Relaxed structures from a DFT study of an Al vacancy near the interface of Si3N4 on the polar faces of Al0.25Ga0.75N

They can include metastable forms and reference structures, such as a clean host or a free molecule. Learned potentials proposed many of the starting structures, and made any amorphous part.

A periodic cell (Al19Ga55H21N146Si50, net moment 3 μB), relaxed in HSE06:
291
Lattice="11.4786 0 0 -0.4415 11.4701 0 -0.3003 -0.2072 23.7841" pbc="T T T"
H 7.281 10.321 0.017
N 10.199 1.207 0.47
N 0.04 6.637 0.53
N 9.174 4.414 0.676
N 6.993 1.987 0.792
N 3.833 2.722 0.829
N 0.751 3.529 0.833
N 6.091 5.033 0.76
N 2.124 8.908 0.839
N 10.563 9.688 0.822
N 4.307 11.083 0.77
N 3.103 5.815 0.95
N 8.305 7.379 0.916
N 5.247 8.047 0.909
N 1.637 0.424 0.954
N 7.47 10.426 1.001
Ga 8.743 2.506 1.243
Ga 10.14 7.864 1.327
Al 9.25 10.977 1.311
Ga 6.541 0.283 1.42
Ga 3.364 0.901 1.432
Al 0.405 1.686 1.354
Ga 5.691 3.198 1.391
Ga 2.579 4.105 1.449
Ga 10.952 4.879 1.392
Ga 7.835 5.58 1.44
Al 4.765 6.275 1.449
Ga 1.789 7.057 1.367
Al 0.839 10.197 1.418
Ga 6.989 8.638 1.544
Ga 3.903 9.333 1.486
N 8.791 2.526 3.249
N 9.225 10.948 3.225
N 0.357 1.768 3.267
N 5.666 3.332 3.349
N 10.964 4.857 3.304
N 10.102 7.848 3.285
N 0.861 10.085 3.326
N 6.531 0.216 3.366
N 3.495 0.965 3.379
N 2.575 4.068 3.393
N 7.827 5.557 3.364
N 4.827 6.338 3.37
N 1.733 7.12 3.362
N 3.901 9.327 3.409
N 6.95 8.623 3.451
Ga 1.683 0.461 3.906
Ga 10.098 1.252 3.94
Ga 6.999 2.024 3.928
Al 3.042 5.839 3.917
Ga 10.539 9.656 3.914
Ga 3.906 2.773 3.971
Ga 0.804 3.532 3.964
Ga 9.204 4.295 3.95
Al 6.09 5.066 3.972
Ga -0.033 6.618 3.989
Ga 8.332 7.35 3.976
Al 5.218 8.087 4.012
Al 2.144 8.859 3.982
Ga 7.455 10.445 3.968
Ga 4.35 11.148 4.02
N 3.001 5.857 5.846
N 1.691 0.475 5.888
N 10.093 1.237 5.882
N 6.983 1.969 5.901
N 3.896 2.772 5.908
N 0.779 3.563 5.908
N 9.253 4.31 5.899
N 6.108 5.055 5.858
N -0.03 6.578 5.94
N 8.336 7.372 5.912
N 5.194 8.14 5.893
N 2.173 8.859 5.88
N 10.525 9.663 5.861
N 7.422 10.466 5.921
N 4.373 11.132 5.968
Al 6.545 0.223 6.528
Ga 3.45 0.977 6.502
Ga 8.764 2.506 6.516
Ga 5.665 3.271 6.53
Ga 2.566 4.063 6.514
Al 10.986 4.815 6.524
Ga 7.877 5.568 6.495
Ga 4.775 6.331 6.513
Al 1.724 7.108 6.487
Ga 10.113 7.891 6.533
Ga 6.978 8.655 6.503
Al 3.895 9.374 6.516
Ga 0.829 10.159 6.485
Ga 9.213 10.934 6.538
Ga 0.38 1.755 6.597
N 6.541 0.223 8.44
N 3.694 1.092 8.42
N 10.984 4.837 8.417
N 7.829 5.571 8.432
N 1.732 7.103 8.384
N 3.927 9.336 8.418
N 0.776 9.935 8.421
N 0.325 1.809 8.491
N 8.729 2.52 8.457
N 5.633 3.315 8.494
N 2.611 4.032 8.481
N 4.829 6.332 8.477
N 10.096 7.933 8.478
N 6.946 8.639 8.45
N 9.205 10.934 8.494
Ga 9.203 4.321 9.019
Al 6.115 5.057 9.05
Ga -0.043 6.627 9.024
Ga 8.311 7.37 9.015
Al 5.231 8.098 9.034
Ga 10.105 1.263 9.091
Ga 6.971 2.015 9.09
Al 3.903 2.831 9.128
Ga 0.834 3.515 9.105
Ga 3.024 5.825 9.09
Ga 2.192 8.84 9.144
Ga 7.434 10.42 9.083
Ga 4.331 11.112 9.088
Ga 10.518 9.723 9.223
N 9.194 4.324 10.949
N 6.129 5.017 10.944
N 8.342 7.392 10.927
N 5.209 8.103 10.926
N 3.901 2.777 11.026
N 2.969 5.853 11.041
N -0.016 6.661 10.952
N 7.439 10.416 11.047
N 4.256 11.061 11.026
N 10.061 1.304 11.055
N 7.031 1.989 11.066
N 0.821 3.528 11.12
N 2.18 8.82 11.105
N 10.561 9.768 11.231
Ga 10.963 4.884 11.517
Ga 6.484 0.172 11.595
N 1.701 0.474 11.562
Al 0.329 1.761 11.585
Al 8.782 2.59 11.572
Ga 5.682 3.253 11.646
Ga 7.864 5.629 11.582
Ga 4.785 6.283 11.564
Ga 10.094 7.905 11.608
Ga 6.986 8.605 11.574
Al 3.93 9.273 11.638
Al 1.671 7.071 11.686
Ga 3.543 0.998 11.76
Ga 2.592 4.076 11.792
Ga 9.132 11.042 11.772
Ga 0.927 10.064 11.97
H 0.322 1.497 13.194
N 6.101 -0.027 13.416
H 3.964 1.219 13.368
N 8.947 2.946 13.381
N 10.796 5.199 13.452
N 8.08 5.77 13.497
N 5.005 6.107 13.46
N 9.991 7.812 13.5
N 6.978 8.273 13.458
N 1.393 7.138 13.558
N 4.053 8.68 13.578
N 5.583 3.161 13.724
N 2.95 4.275 13.664
N 9.02 0.005 13.815
H -0.017 4.532 13.868
Si 9.154 4.565 13.928
N 1.567 9.791 13.868
H 6.548 3.402 13.966
Si 8.395 7.409 14.013
H 4.256 9.608 13.98
Si -0.219 6.833 14.12
Si 5.49 7.611 14.053
Si 4.554 4.651 14.216
H 0.453 2.645 14.312
Si 2.384 8.316 14.346
Si 5.542 1.324 14.396
H 9.315 10.984 14.369
Si 6.95 11.195 14.495
Si 8.82 1.73 14.567
N 0.554 3.387 15.012
N 7.231 1.389 15.119
Si 2.175 3.902 15.131
Si 0.898 10.592 15.145
N 1.521 0.799 15.383
N 9.203 4.316 15.595
N 10.673 10.643 15.55
N 3.368 2.734 15.706
N 8.463 7.855 15.719
N 4.644 0.451 15.766
N 10.092 1.836 15.763
N 5.688 7.652 15.763
N 6.586 10.18 15.795
N 4.696 4.832 15.948
N -0.389 6.787 15.872
Si 10.613 3.456 16.026
N 2.805 8.033 16.031
Si -0.107 0.805 16.142
Si 3.021 1.174 16.15
H 9.038 5.104 16.204
N 1.943 5.249 16.26
Si 7.033 8.591 16.296
Si 4.53 3.339 16.839
Si 9.804 7.583 16.755
Si 4.376 7.926 16.763
N 1.284 10.025 16.779
Si 5.264 10.866 16.778
H 6.394 2.035 16.907
Si 0.487 5.747 17.011
Si 3.438 5.393 17.061
Si -0.37 10.202 17.172
N 4.242 9.572 17.388
N 11.062 4.212 17.468
Si 2.511 9.157 17.465
N 5.681 2.348 17.572
H 6.81 6.055 17.699
N 2.585 1.358 17.792
N 10.296 8.914 17.8
N -0.152 0.321 17.868
N 9.401 6.432 17.947
N 6.841 0.121 18.034
N 4.057 6.697 17.961
N 7.08 8.769 18.011
N 3.496 4.002 18.06
H 2.03 0.621 18.199
N 0.603 6.746 18.443
H 8.732 2.148 18.544
Si 7.929 5.997 18.654
Si 7.364 10.363 18.734
Si 2.672 2.732 18.799
Si 10.058 3.893 18.908
Si 5.901 1.282 19.008
N 9.644 2.212 18.985
N 8.353 4.433 19.201
Si 10.567 6.515 19.232
N 2.111 8.841 19.197
Si 10.358 0.689 19.284
N 8.972 10.674 19.36
Si 10.103 9.298 19.498
Si 6.499 8.127 19.574
Si 4.273 6.279 19.679
N 4.977 -0.063 19.812
N 1.299 3.032 19.826
Si 1.601 7.263 19.793
N 10.931 4.979 19.933
N 3.812 2.296 19.981
N 5.422 4.907 20.03
N 2.562 5.859 20.129
N 7.496 6.863 20.104
N 4.893 7.927 20.126
N 6.395 2.487 20.22
N 9.895 7.774 20.176
N 6.636 9.756 20.173
Si 7.103 4.057 20.295
N 2.137 0.319 20.362
N -0.028 9.891 20.444
Si 1.718 10.063 20.431
Si 1.124 4.658 20.47
Si 4.893 3.368 20.612
Si 3.77 0.734 20.655
Si 4.783 9.744 20.655
Si 1.127 1.601 20.908
N 10.988 0.937 21.002
H -0.384 10.707 20.956
Si 8.689 7.374 21.323
N 0.695 7.363 21.401
H 0.15 8.223 21.351
N 3.141 9.893 21.523
Si 7.262 10.094 21.769
N 8.374 0.278 22.021
N 7.346 4.324 22.032
N 0.771 4.83 22.182
N 9.542 6.03 22.213
N 8.198 8.744 22.176
H 7.569 0.825 22.342
N 4.066 0.944 22.332
N 4.507 3.646 22.267
N 5.531 10.153 22.256
Si 9.81 1.258 22.38
N 1.666 2.3 22.394
N 10.106 3.036 22.381
H 5.462 6.142 22.388
Si -0.17 6.239 22.493
Si 8.955 4.406 22.688
Si 5.762 4.753 22.79
Si 4.053 10.834 22.806
Si 3.42 2.416 22.893
Si 0.365 3.351 22.895
H 1.891 8.689 23.604
H 10.217 9.463 23.584
H 7.948 7.336 23.691
H 4.981 7.89 23.674

A periodic cell (Al19Ga55H21N146Si50, net moment 1 μB), relaxed in HSE06:
291
Lattice="11.4786 0 0 -0.4415 11.4701 0 -0.3003 -0.2072 23.7841" pbc="T T T"
H 7.28 10.324 0.016
N 10.198 1.208 0.471
N 0.039 6.637 0.53
N 9.174 4.415 0.676
N 6.993 1.988 0.792
N 3.832 2.722 0.829
N 0.75 3.53 0.833
N 6.091 5.034 0.759
N 2.123 8.909 0.84
N 10.563 9.689 0.822
N 4.307 11.084 0.77
N 3.102 5.816 0.95
N 8.304 7.38 0.916
N 5.247 8.048 0.909
N 1.636 0.425 0.954
N 7.469 10.428 1.001
Ga 8.742 2.507 1.244
Ga 10.14 7.865 1.327
Al 9.249 10.978 1.312
Ga 6.541 0.284 1.421
Ga 3.363 0.901 1.433
Al 0.405 1.687 1.354
Ga 5.69 3.199 1.391
Ga 2.579 4.106 1.449
Ga 10.951 4.879 1.393
Ga 7.834 5.581 1.44
Al 4.764 6.276 1.449
Ga 1.789 7.058 1.367
Al 0.838 10.198 1.419
Ga 6.988 8.639 1.544
Ga 3.903 9.334 1.486
N 8.79 2.527 3.249
N 9.224 10.95 3.225
N 0.356 1.769 3.267
N 5.666 3.334 3.348
N 10.963 4.859 3.304
N 10.101 7.849 3.285
N 0.86 10.086 3.327
N 6.53 0.217 3.366
N 3.494 0.966 3.38
N 2.574 4.069 3.393
N 7.826 5.558 3.363
N 4.826 6.339 3.37
N 1.732 7.121 3.362
N 3.901 9.328 3.409
N 6.949 8.624 3.451
Ga 1.682 0.463 3.908
Ga 10.097 1.254 3.941
Ga 6.998 2.025 3.928
Al 3.041 5.84 3.916
Ga 10.538 9.657 3.914
Ga 3.905 2.774 3.971
Ga 0.803 3.533 3.965
Ga 9.204 4.297 3.95
Al 6.089 5.067 3.972
Ga -0.034 6.619 3.989
Ga 8.332 7.352 3.976
Al 5.217 8.088 4.012
Al 2.143 8.86 3.982
Ga 7.455 10.447 3.969
Ga 4.349 11.149 4.02
N 3.001 5.859 5.846
N 1.689 0.477 5.891
N 10.092 1.238 5.883
N 6.981 1.971 5.902
N 3.895 2.774 5.907
N 0.778 3.565 5.908
N 9.252 4.312 5.899
N 6.107 5.057 5.858
N -0.031 6.58 5.939
N 8.335 7.373 5.912
N 5.193 8.141 5.894
N 2.173 8.861 5.88
N 10.524 9.665 5.861
N 7.421 10.467 5.922
N 4.372 11.133 5.968
Al 6.545 0.225 6.529
Ga 3.45 0.978 6.5
Ga 8.763 2.508 6.516
Ga 5.664 3.273 6.531
Ga 2.565 4.065 6.514
Al 10.985 4.817 6.523
Ga 7.876 5.57 6.495
Ga 4.774 6.332 6.513
Al 1.723 7.109 6.487
Ga 10.112 7.893 6.533
Ga 6.977 8.657 6.503
Al 3.895 9.376 6.516
Ga 0.828 10.16 6.483
Ga 9.212 10.936 6.538
Ga 0.378 1.759 6.605
N 6.54 0.224 8.441
N 3.7 1.095 8.419
N 10.981 4.842 8.416
N 7.827 5.573 8.432
N 1.732 7.104 8.384
N 3.926 9.338 8.419
N 0.774 9.93 8.42
N 0.328 1.807 8.497
N 8.725 2.522 8.457
N 5.631 3.316 8.494
N 2.61 4.033 8.48
N 4.828 6.333 8.477
N 10.095 7.936 8.479
N 6.945 8.641 8.451
N 9.205 10.938 8.495
Ga 9.202 4.322 9.018
Al 6.114 5.058 9.05
Ga -0.045 6.629 9.023
Ga 8.31 7.372 9.015
Al 5.231 8.099 9.035
Ga 10.106 1.269 9.087
Ga 6.97 2.017 9.091
Al 3.902 2.834 9.13
Ga 0.83 3.516 9.098
Ga 3.023 5.826 9.09
Ga 2.193 8.838 9.147
Ga 7.434 10.422 9.083
Ga 4.333 11.111 9.091
Ga 10.515 9.725 9.224
N 9.193 4.325 10.948
N 6.129 5.018 10.944
N 8.342 7.393 10.927
N 5.209 8.105 10.926
N 3.901 2.776 11.028
N 2.969 5.854 11.04
N -0.016 6.663 10.952
N 7.44 10.417 11.047
N 4.255 11.063 11.028
N 10.064 1.305 11.056
N 7.032 1.99 11.066
N 0.821 3.53 11.116
N 2.18 8.821 11.107
N 10.562 9.769 11.232
Ga 10.963 4.885 11.514
Ga 6.485 0.173 11.595
N 1.706 0.471 11.56
Al 0.34 1.757 11.554
Al 8.784 2.591 11.571
Ga 5.683 3.254 11.647
Ga 7.864 5.63 11.582
Ga 4.785 6.285 11.563
Ga 10.094 7.906 11.608
Ga 6.986 8.606 11.574
Al 3.93 9.274 11.639
Al 1.67 7.072 11.686
Ga 3.543 1 11.767
Ga 2.592 4.077 11.791
Ga 9.133 11.043 11.771
Ga 0.928 10.067 11.974
H 0.398 1.462 13.17
N 6.102 -0.029 13.415
H 3.973 1.222 13.374
N 8.951 2.944 13.38
N 10.797 5.198 13.45
N 8.081 5.769 13.497
N 5.005 6.107 13.46
N 9.992 7.812 13.501
N 6.978 8.273 13.458
N 1.394 7.137 13.558
N 4.053 8.68 13.579
N 5.584 3.162 13.724
N 2.951 4.274 13.663
N 9.021 0.005 13.814
H -0.017 4.53 13.864
Si 9.155 4.564 13.926
N 1.567 9.789 13.871
H 6.548 3.403 13.968
Si 8.395 7.409 14.013
H 4.255 9.608 13.982
Si -0.218 6.832 14.12
Si 5.49 7.611 14.053
Si 4.554 4.651 14.214
H 0.46 2.637 14.315
Si 2.384 8.315 14.346
Si 5.538 1.322 14.394
H 9.315 10.984 14.368
Si 6.95 11.194 14.494
Si 8.819 1.729 14.567
N 0.555 3.384 15.009
N 7.23 1.389 15.118
Si 2.176 3.901 15.129
Si 0.897 10.59 15.146
N 1.518 0.797 15.383
N 9.204 4.315 15.593
N 10.672 10.641 15.552
N 3.366 2.732 15.705
N 8.463 7.854 15.719
N 4.643 0.449 15.766
N 10.093 1.834 15.761
N 5.688 7.652 15.763
N 6.586 10.179 15.794
N 4.695 4.83 15.947
N -0.389 6.786 15.871
Si 10.613 3.454 16.024
N 2.805 8.032 16.032
Si -0.109 0.802 16.144
Si 3.019 1.172 16.15
H 9.04 5.104 16.202
N 1.942 5.247 16.259
Si 7.034 8.591 16.296
Si 4.529 3.337 16.838
Si 9.804 7.582 16.754
Si 4.376 7.925 16.763
N 1.285 10.025 16.781
Si 5.263 10.865 16.778
H 6.393 2.034 16.906
Si 0.487 5.746 17.011
Si 3.438 5.391 17.06
Si -0.369 10.2 17.174
N 4.242 9.571 17.388
N 11.062 4.21 17.466
Si 2.511 9.156 17.465
N 5.68 2.347 17.571
H 6.81 6.052 17.698
N 2.583 1.357 17.792
N 10.296 8.911 17.801
N -0.153 0.319 17.869
N 9.401 6.43 17.946
N 6.84 0.12 18.033
N 4.057 6.695 17.96
N 7.08 8.768 18.011
N 3.495 4.001 18.059
H 2.026 0.622 18.198
N 0.603 6.744 18.443
H 8.73 2.146 18.547
Si 7.929 5.995 18.653
Si 7.363 10.362 18.734
Si 2.671 2.731 18.799
Si 10.058 3.891 18.907
Si 5.9 1.28 19.007
N 9.644 2.211 18.983
N 8.353 4.431 19.2
Si 10.567 6.514 19.231
N 2.111 8.84 19.197
Si 10.357 0.687 19.285
N 8.972 10.673 19.36
Si 10.102 9.297 19.499
Si 6.498 8.126 19.573
Si 4.273 6.278 19.679
N 4.977 -0.063 19.812
N 1.298 3.031 19.826
Si 1.601 7.262 19.793
N 10.931 4.978 19.932
N 3.812 2.295 19.981
N 5.422 4.906 20.029
N 2.561 5.858 20.129
N 7.495 6.861 20.103
N 4.892 7.926 20.126
N 6.394 2.486 20.22
N 9.895 7.772 20.176
N 6.636 9.755 20.173
Si 7.102 4.056 20.294
N 2.136 0.319 20.362
N -0.028 9.89 20.444
Si 1.717 10.063 20.431
Si 1.124 4.657 20.47
Si 4.893 3.367 20.612
Si 3.769 0.733 20.655
Si 4.782 9.743 20.655
Si 1.127 1.6 20.908
N 10.987 0.936 21.003
H -0.384 10.705 20.957
Si 8.689 7.372 21.323
N 0.695 7.362 21.401
H 0.15 8.222 21.35
N 3.14 9.892 21.523
Si 7.261 10.092 21.769
N 8.374 0.276 22.022
N 7.345 4.324 22.032
N 0.77 4.829 22.181
N 9.542 6.029 22.212
N 8.197 8.742 22.175
N 4.066 0.944 22.331
N 4.507 3.646 22.266
N 5.531 10.152 22.256
H 7.57 0.82 22.352
Si 9.809 1.257 22.38
N 1.665 2.299 22.394
N 10.105 3.036 22.381
H 5.462 6.142 22.387
Si -0.171 6.239 22.493
Si 8.955 4.405 22.688
Si 5.761 4.753 22.789
Si 4.053 10.834 22.806
Si 3.42 2.416 22.893
Si 0.364 3.351 22.895
H 1.89 8.691 23.604
H 10.217 9.465 23.584
H 7.948 7.339 23.691
H 4.98 7.891 23.674

A periodic cell (Al19Ga55H21N146Si50, charge -1, net moment 2 μB), relaxed in HSE06:
291
Lattice="11.4786 0 0 -0.4415 11.4701 0 -0.3003 -0.2072 23.7841" pbc="T T T"
H 7.276 10.324 0.012
N 10.204 1.207 0.469
N 0.045 6.637 0.529
N 9.178 4.414 0.673
N 6.996 1.986 0.787
N 3.837 2.721 0.824
N 0.755 3.529 0.832
N 6.097 5.033 0.757
N 2.129 8.907 0.837
N 10.57 9.687 0.818
N 4.311 11.082 0.767
N 1.641 0.423 0.949
N 3.109 5.816 0.941
N 8.311 7.379 0.914
N 5.252 8.047 0.904
N 7.473 10.426 0.996
Ga 8.746 2.506 1.238
Ga 10.146 7.863 1.327
Al 9.254 10.974 1.304
Ga 6.543 0.283 1.421
Ga 3.369 0.901 1.429
Al 0.411 1.685 1.351
Ga 5.693 3.197 1.39
Ga 2.588 4.106 1.445
Ga 10.955 4.88 1.388
Ga 7.839 5.58 1.438
Al 4.77 6.275 1.445
Ga 1.795 7.056 1.365
Al 0.845 10.197 1.417
Ga 6.994 8.638 1.54
Ga 3.909 9.335 1.486
N 8.794 2.528 3.241
N 9.23 10.944 3.216
N 0.364 1.766 3.266
N 5.669 3.332 3.345
N 10.967 4.861 3.298
N 10.109 7.848 3.284
N 0.869 10.084 3.323
N 6.534 0.215 3.363
N 3.501 0.964 3.371
N 2.584 4.069 3.386
N 7.833 5.556 3.361
N 4.833 6.337 3.364
N 1.739 7.118 3.358
N 6.956 8.621 3.445
N 3.907 9.328 3.406
Ga 1.699 0.458 3.911
Ga 10.095 1.25 3.922
Ga 7.001 2.023 3.928
Ga 0.812 3.541 3.946
Al 3.05 5.839 3.919
Ga 10.547 9.656 3.916
Ga 3.909 2.766 3.983
Ga 9.209 4.296 3.95
Al 6.095 5.064 3.971
Ga -0.026 6.619 3.991
Ga 8.338 7.35 3.977
Al 5.223 8.087 4.01
Al 2.152 8.858 3.983
Ga 7.458 10.444 3.967
Ga 4.351 11.152 4.035
N 3.008 5.859 5.843
N 1.706 0.475 5.89
N 10.09 1.234 5.865
N 6.99 1.969 5.894
N 3.899 2.772 5.907
N 0.785 3.57 5.89
N 9.262 4.309 5.899
N 6.117 5.056 5.853
N -0.022 6.575 5.941
N 8.346 7.37 5.91
N 5.203 8.137 5.886
N 2.18 8.857 5.876
N 10.535 9.661 5.859
N 7.433 10.463 5.914
N 4.379 11.13 5.968
Al 6.551 0.221 6.534
Ga 0.389 1.755 6.486
Ga 8.763 2.506 6.514
Ga 5.668 3.27 6.537
Ga 2.58 4.062 6.516
Al 10.993 4.815 6.526
Ga 7.882 5.568 6.5
Ga 4.785 6.331 6.518
Al 1.734 7.107 6.495
Ga 10.121 7.89 6.539
Ga 6.984 8.654 6.505
Al 3.905 9.376 6.518
Ga 0.843 10.157 6.489
Ga 9.22 10.928 6.54
Ga 3.471 0.985 6.618
N 6.577 0.214 8.429
N 0.195 1.935 8.402
N 10.999 4.819 8.421
N 7.844 5.57 8.432
N 1.744 7.096 8.387
N 6.958 8.632 8.447
N 3.938 9.333 8.408
N 0.778 9.914 8.419
N 3.588 1.066 8.486
N 8.744 2.518 8.454
N 5.659 3.33 8.485
N 2.627 4.027 8.475
N 4.841 6.335 8.475
N 10.107 7.923 8.48
N 9.225 10.924 8.492
Ga 9.207 4.32 9.034
Ga -0.028 6.625 9.037
Ga 8.319 7.367 9.027
Al 5.236 8.107 9.038
Ga 4.303 11.163 9.03
Ga 10.038 1.232 9.147
Ga 6.961 2.007 9.092
Al 3.919 2.761 9.08
Al 6.124 5.055 9.058
Ga 3.044 5.82 9.098
Ga 7.435 10.415 9.088
Ga 0.881 3.568 9.166
Ga 2.211 8.843 9.153
Ga 10.526 9.71 9.249
N 6.131 5.017 10.945
N 8.345 7.387 10.934
N 5.212 8.104 10.927
N 3.908 2.777 11.005
N 9.197 4.318 10.957
N 2.971 5.845 11.043
N -0.013 6.648 10.96
N 7.436 10.413 11.043
N 4.26 11.053 10.989
N 10.058 1.299 11.068
N 7.029 1.983 11.062
N 0.825 3.506 11.137
N 2.182 8.816 11.107
N 10.547 9.756 11.234
Ga 3.399 0.953 11.416
N 1.644 0.474 11.527
Ga 10.969 4.869 11.538
Ga 6.461 0.164 11.592
Al 8.773 2.584 11.591
Ga 7.86 5.625 11.591
Ga 4.788 6.285 11.569
Ga 10.1 7.903 11.618
Ga 6.986 8.607 11.58
Al 3.93 9.283 11.633
Al 0.332 1.728 11.741
Ga 5.676 3.244 11.663
Al 1.677 7.074 11.693
Ga 2.608 4.056 11.799
Ga 9.121 11.035 11.789
Ga 0.945 10.137 11.941
H -0.048 1.748 13.292
N 6.087 -0.099 13.403
N 8.898 2.96 13.393
H 4.083 1.298 13.48
N 10.791 5.19 13.465
N 8.078 5.776 13.503
N 4.994 6.124 13.464
N 9.996 7.807 13.509
N 6.981 8.275 13.464
N 1.399 7.124 13.566
N 4.051 8.685 13.581
N 5.602 3.217 13.698
N 2.955 4.27 13.672
N 9.002 0.005 13.816
H -0.025 4.525 13.889
Si 9.139 4.565 13.94
N 1.565 9.775 13.877
H 6.566 3.437 13.955
Si 8.396 7.412 14.016
H 4.253 9.621 13.967
Si -0.213 6.828 14.124
Si 5.485 7.622 14.054
Si 4.571 4.65 14.206
Si 5.404 1.269 14.314
H 0.419 2.677 14.303
Si 2.383 8.317 14.346
H 9.298 10.992 14.369
Si 6.921 11.201 14.495
Si 8.779 1.732 14.57
N 0.554 3.39 15.041
N 7.182 1.382 15.091
Si 2.181 3.891 15.137
Si 0.902 10.593 15.138
N 1.515 0.801 15.379
N 10.672 10.642 15.547
N 9.201 4.328 15.609
N 3.369 2.722 15.72
N 8.466 7.857 15.724
N 4.621 0.408 15.793
N 10.065 1.84 15.771
N 5.689 7.649 15.768
N 6.583 10.178 15.803
N 4.702 4.824 15.947
N -0.383 6.784 15.879
Si 10.605 3.455 16.033
N 2.808 8.033 16.039
Si -0.117 0.812 16.117
Si 3.017 1.158 16.155
H 9.051 5.125 16.21
N 1.952 5.242 16.274
Si 7.033 8.593 16.295
Si 4.54 3.327 16.831
Si 9.81 7.586 16.754
Si 4.377 7.92 16.768
N 1.288 10.036 16.786
Si 5.254 10.855 16.78
H 6.369 1.995 16.868
Si 0.493 5.741 17.013
Si 3.452 5.381 17.062
Si -0.367 10.211 17.167
N 4.25 9.554 17.415
N 11.056 4.212 17.479
Si 2.514 9.159 17.46
N 5.691 2.332 17.561
H 6.81 6.056 17.703
N 2.574 1.354 17.8
N 10.306 8.917 17.801
N -0.161 0.327 17.86
N 6.851 0.113 18.037
N 9.402 6.438 17.951
N 4.066 6.687 17.965
N 7.089 8.762 18.015
N 3.515 3.995 18.067
H 2 0.628 18.197
N 0.605 6.74 18.449
H 8.752 2.146 18.501
Si 7.932 6 18.654
Si 7.37 10.356 18.732
Si 2.672 2.731 18.794
Si 10.058 3.892 18.913
Si 5.918 1.277 18.995
N 9.637 2.212 18.996
N 8.354 4.436 19.202
Si 10.569 6.515 19.232
N 2.111 8.839 19.2
Si 10.358 0.689 19.277
N 8.977 10.671 19.366
Si 10.111 9.299 19.496
Si 6.501 8.125 19.573
Si 4.275 6.278 19.678
N 4.983 -0.057 19.812
N 1.294 3.033 19.823
Si 1.605 7.262 19.793
N 10.927 4.981 19.942
N 3.794 2.304 20
N 5.426 4.91 20.037
N 2.564 5.858 20.134
N 7.499 6.863 20.109
N 4.896 7.925 20.131
N 6.39 2.489 20.213
N 9.901 7.776 20.178
N 6.64 9.754 20.173
Si 7.102 4.056 20.291
N 2.139 0.316 20.368
N -0.024 9.89 20.45
Si 1.721 10.061 20.431
Si 1.124 4.659 20.468
Si 4.892 3.369 20.607
Si 3.773 0.737 20.652
Si 4.787 9.746 20.65
Si 1.131 1.603 20.903
N 10.991 0.939 21
H -0.38 10.708 20.958
Si 8.693 7.376 21.321
N 0.699 7.364 21.407
H 0.155 8.224 21.354
N 3.146 9.89 21.524
Si 7.266 10.093 21.767
N 8.378 0.278 22.022
N 7.35 4.32 22.031
N 0.774 4.83 22.183
N 9.544 6.031 22.216
N 8.203 8.744 22.179
N 4.071 0.943 22.331
N 4.513 3.646 22.267
N 5.537 10.154 22.255
H 7.574 0.823 22.351
Si 9.815 1.258 22.373
N 1.669 2.3 22.393
N 10.11 3.037 22.381
H 5.473 6.142 22.389
Si -0.167 6.24 22.492
Si 8.959 4.407 22.684
Si 5.768 4.751 22.786
Si 4.057 10.833 22.802
Si 3.425 2.416 22.887
Si 0.37 3.351 22.893
H 1.897 8.689 23.601
H 10.224 9.459 23.58
H 7.957 7.337 23.689
H 4.984 7.891 23.669
